| Compound | Space group | System | Functional | Result | expt. |
|---|---|---|---|---|---|
| AcCuTeO₆ | P312 | - | mBEEF | volume 13.9 Å³/atom | - |
| Al₂GaP₂As | Immm | 10 GPa | DFT-PBEsol | volume 15.5 Å³/atom | - |
| MgCd2Hg2S5 | R3m | at 4 GPa | revTPSS | directional harmonic mean hole mass ⟨1/mh*⟩⁻¹ 0.257 m_e | - |
| Sr₂PdAg | P2₁/m | - | DFT-r2SCAN | ΔEf -0.47 eV per atom | - |
| SiAsH₆F | R3m | - | rev-vdW-DF2 | volume 15.3 Å³/atom | - |
| FrK2Cu3Sb2 | R-3m | - | DFT-r2SCAN | volume 30.5 Å³/atom | - |
| MgZnS2 | P-4m2 | +1.5% biaxial strain in the (001) plane, other dimensions held | G0W0+BSE | BSE refractive index at 589 nm 2.264 | - |
| TiS₂ | Pa-3 | - | GFN1-xTB (tight binding) | bulk modulus 96 GPa | TiS2 (P-3m1): bulk modulus 45.9 GPa |